ordered SbCl$_{1.5}$Br$_{1.5}$ in Pm by PBE+D3(BJ) -> calculated band gap 2.9 eV